Task: estimate the RPBE on rescaled r2SCAN geometries result for O bound to the N vacancy in Ti2CN (space group I41/amd, no. 141) (O coordinated by 6 Ti, vacancy formation energy included, O referenced to O2 gas and removed N to elemental N) (remark: not checked against measurements).
Answer: dissolution energy neglecting zero-point vibrations -1.96 eV and dissolution energy with r2SCAN zero-point correction -1.94 eV

Q: What does r2SCAN give for a gallium atom occupying an aluminum lattice site (Ga_Al) in AlTiN2 (space group I41/amd, no. 141) (alloy with an ordered atomic arrangement) (remark: not checked against measurements)?
A: The heat of solution of gallium (references: bulk Ga and bulk Al) is 2.75 eV.

Q: What does RPBE on r2SCAN geometries give for a platinum atom occupying a zirconium lattice site (Pt_Zr) in ZrSi2 (space group Cmcm, no. 63) (remark: not checked against measurements)?
A: The heat of solution of platinum (references: bulk Pt and bulk Zr) is 2.30 eV.

Task: estimate the RPBE on r2SCAN geometries result for a scandium atom occupying a silicon lattice site (Sc_Si) in NbSi2 (space group P6222, no. 180) (remark: not checked against measurements).
Answer: heat of solution of scandium (references: bulk Sc and bulk Si) 1.32 eV

Task: estimate the optB86b-vdW on r2SCAN geometries result for a scandium atom occupying a rhodium lattice site (Sc_Rh) in AlRh (space group Pm-3m, no. 221) (remark: not checked against measurements; may not be converged with the cell's size).
Answer: heat of solution of scandium (references: bulk Sc and bulk Rh) 2.29 eV

Task: estimate the PBEsol on r2SCAN geometries result for an aluminum atom occupying a nickel lattice site (Al_Ni) in Ni2Si (space group Pnma, no. 62) (lowest-energy inequivalent site) (remark: not checked against measurements).
Answer: heat of solution of aluminum (references: bulk Al and bulk Ni) 0.85 eV

Q: What does PBEsol on r2SCAN geometries give for Be on N's site in MoN (space group Pnma) (rich limits set by the pure elements or spontaneous vacancies, ignoring other compounds) (remark: not checked against measurements; the perfect host can distort, which makes this less sure)?
A: The solution energy of Be under Mo-rich conditions, relative to bulk Be is 1.72 eV and the solution energy of Be under N-rich conditions, relative to bulk Be is 2.79 eV.

Q: What does PBEsol on r2SCAN geometries give for a tungsten atom occupying a silicon lattice site (W_Si) in RuSi (space group Pm-3m, no. 221) (remark: not checked against measurements; may not be converged with the cell's size)?
A: The heat of solution of tungsten (references: bulk W and bulk Si) is 3.04 eV.

Q: What does r2SCAN+rVV10 give for one He atom in MgAl2O4 in non-crystalline form (most stable site in a single supercell, center 2.67 Å from the nearest unperturbed host atom, shortest guest–host distance d(He–O) = 2.69 Å) (remark: not checked against measurements; a learned potential made the glass)?
A: The energy of solution from the gas phase (negative if energetically favourable) is 0.03 eV and the vibrational zero-point contribution to the solution energy E_sol is 0.04 eV.

Q: What does RPBE on rescaled r2SCAN geometries give for the fluorine interstitial (F_i) in VC (space group Fm-3m, no. 225) (lowest-energy site, F kicks out C and occupies its site, F coordinated by 6 V and 4 C, host C displaced off-lattice, F referenced to HF with H2 as by-product) (remark: not checked against measurements; run without spin, though r2SCAN would give the crystal moments)?
A: The dissolution energy neglecting zero-point vibrations is 2.94 eV and the dissolution energy with r2SCAN zero-point correction is 2.89 eV.

Task: estimate the r2SCAN result for Os on Au's site in Au (space group Fm-3m) (remark: not checked against measurements).
Answer: E_sol(Os) vs. bulk Os 2.59 eV

Q: What does DD-PBE0 on r2SCAN geometries give for an extra Ga atom in amorphous LaAlO3 (charge +2, Fermi level at mid-gap, mean over cells' lowest sites) (remark: not checked against measurements; a learned potential made the glass; the glass settled further in some cells)?
A: The solution energy (atomic Ga reference) is -2.09 eV.

Q: What does r2SCAN give for a germanium atom occupying an aluminum lattice site (Ge_Al) in Al3Ru2 (space group I4/mmm, no. 139) (lowest-energy inequivalent site) (remark: not checked against measurements)?
A: The heat of solution of germanium (references: bulk Ge and bulk Al) is 0.63 eV.

Task: estimate the optB86b-vdW on r2SCAN geometries result for a tin atom occupying a nitrogen lattice site (Sn_N) in TaN (space group P-62m, no. 189) (element-rich limits at μi = μi(pure element) or where a vacancy formation energy reaches zero, other compounds neglected) (remark: not checked against measurements; may not be converged with the cell's size).
Answer: solution energy of Sn under Ta-rich conditions, relative to bulk Sn 8.63 eV and solution energy of Sn under N-rich conditions, relative to bulk Sn 11.31 eV

Q: What does rev-vdW-DF2 on r2SCAN+rVV10 geometries give for one N2 molecule in Hf2Si2O5N2 in non-crystalline form (most stable site in a single supercell, center 2.4 Å from the nearest unperturbed host atom, shortest guest–host distance d(N–Hf) = 2.51 Å) (remark: not checked against measurements; a learned potential made the glass)?
A: The energy of solution from the gas phase (negative if energetically favourable) is 0.17 eV.

Task: estimate the PBEsol on r2SCAN geometries result for the titanium interstitial (Ti_i) in NiSi2 (space group Fm-3m, no. 225) (remark: not checked against measurements).
Answer: E_sol(Ti) vs. bulk Ti -0.72 eV

Task: estimate the RPBE on rescaled r2SCAN geometries result for the phosphorus interstitial (P_i) in Ti (space group P63/mmc, no. 194) (lowest-energy site, P coordinated by 6 Ti, relative to gas-phase P2) (remark: not checked against measurements).
Answer: dissolution energy neglecting zero-point vibrations -1.63 eV and dissolution energy with r2SCAN zero-point correction -1.58 eV

Q: What does PBEsol on r2SCAN geometries give for a tin atom occupying a platinum lattice site (Sn_Pt) in Al2Pt (space group Fm-3m, no. 225) (element-rich limits at μi = μi(pure element) or where a vacancy formation energy reaches zero, other compounds neglected) (remark: not checked against measurements)?
A: The solution energy of Sn under Pt-rich conditions, relative to bulk Sn is 2.69 eV and the solution energy of Sn under Al-rich conditions, relative to bulk Sn is 0.09 eV.

Q: What does RPBE on r2SCAN geometries give for interstitially incorporated P in amorphous Ta50Si20N30 (largest-void insertion with ionic relaxation, mean of the per-site values) (remark: not checked against measurements; a learned potential made the glass; the glass settled further at some sites)?
A: The E_sol vs. bulk P is 0.09 eV.

Task: estimate the HSE06 on r2SCAN geometries result for W interstitial in carbon-doped oxide (SiCOH) with CH3:Si = 2:3 (total charge +1, EF halfway between the band edges, sample mean over cells with the metal at each cell's lowest-energy site) (remark: not checked against measurements; the glass is a bond-switching model).
Answer: solution energy (atomic W reference) -2.20 eV

Q: What does r2SCAN give for the indium interstitial (In_i) in Mo3Si (space group Pm-3n, no. 223) (remark: not checked against measurements; it pushes an atom of Si off its site)?
A: The E_sol(In) vs. bulk In is 7.94 eV.

Q: What does r2SCAN+rVV10 on r2SCAN geometries give for an extra Pt atom in organosilicate glass (SiCOH) with CH2 as a quarter of its bridges (total charge +2, EF halfway between the band edges, sample mean over cells with the metal at each cell's lowest-energy site) (remark: not checked against measurements; the glass is a bond-switching model)?
A: The E_sol vs. bulk Pt is 6.77 eV and the solution energy (atomic Pt reference) is 0.66 eV.

Task: estimate the RPBE on rescaled r2SCAN geometries result for the chlorine interstitial (Cl_i) in V (space group Im-3m, no. 229) (lowest-energy site, Cl coordinated by 6 V, relative to gas-phase Cl2) (remark: not checked against measurements; run without spin, though r2SCAN would give the crystal moments).
Answer: dissolution energy neglecting zero-point vibrations 1.44 eV and dissolution energy with r2SCAN zero-point correction 1.50 eV

Task: estimate the PBE0-D3(BJ) on r2SCAN+rVV10 geometries result for one HF molecule in SiO2 (amorphous, ordinary density, from bond switching) (most stable site in a single supercell, center 2.49 Å from the nearest unperturbed host atom, shortest guest–host distance d(H–O) = 1.62 Å) (remark: not checked against measurements; the glass is a bond-switching model).
Answer: energy of solution from the gas phase (negative if energetically favourable) -0.45 eV